DFT results

With PBEsol on r2SCAN+rVV10 geometries, we obtain for an isolated TiO2(101) slab of 4 cation layers cleaved from bulk anatase (I41/amd) (at -2% biaxial strain, bare) (remark: not checked against measurements; these methods wrongly put other TiO2 phases below rutile) an energy relative to the bulk rutile (P42/mnm) phase without strain of 125.2 meV per cation and an energy of the equally strained crystal that it was cut from relative to the bulk rutile (P42/mnm) phase without strain of -39.9 meV per cation.